{"formula": "(10-10) Zr6GeBi2 surface", "sg": "P-62m", "case": "film 6.6 angstroms in thickness", "xc": "HSE06", "electron work function [eV]": 3.63}
{"formula": "TaMo", "sg": "C2/m", "case": "(100) surface, 4.0 Å film", "xc": "r2SCAN", "electron work function [eV]": 4.17}
{"formula": "(110) anti-rutile Ti2N surface", "case": "film 6.9 angstroms in thickness", "xc": "r2SCAN", "electron work function [eV]": 3.59}
{"formula": "(11-20) Pt2Pd7 surface", "sg": "P-31m", "case": "film 7.1 angstroms in thickness", "xc": "r2SCAN", "electron work function [eV]": 5.12}